First-principles data

| Formula | Space group | System | Method | e²qQ/h for ⁶⁹Ga [MHz] | Asymmetry parameter of the electric-field-gradient (EFG) tensor | net unpaired spin inside the atomic Voronoi polyhedron [electrons] | s-orbital spin population in the atom's PAW sphere [electrons] | d-orbital spin population in the atom's PAW sphere [electrons] |
|---|---|---|---|---|---|---|---|---|
| wurtzite GaN | P63mc | As on N's site next to Be on Ga's site, charge 0, spin 1/2, about Cs symmetry, nucleus: Ga with 4 N at 1.97 to 1.98 Å, 3.14 Å from the atom with the most spin | DFT-HSE06 | 7.38 | 0.09 | -0.001 | -0.001 | 0.001 |